Calculated properties

Compound, Space group, Theory, Highest magnetic moment on any atom [μ_B], Magnetization [T], Modulus of the electron spin polarization P(EF) [%], Energy by which FM order is favored over the best competing order [meV per magnetic atom]
Ir8Fe3Hf, "P-62m, hexagonal", DFT (r2SCAN), 3.09, 0.00, 0.0, -12